DFT results

r2SCAN shifted to the HSE06 gap predicts that Li2B12H12 in P21/c has an E_onset (direct absorption, α = 1/μm) of 7.50 eV, a computed offset of the absorption onset above the band gap of 0.62 eV, an E_onset (direct absorption, α = 10/μm) of 7.80 eV, an α_direct at λ = 589 nm of 0.00 per μm and a theoretical maximum power conversion efficiency of a 0.5 μm thick solar cell from direct absorption of 0.0 %.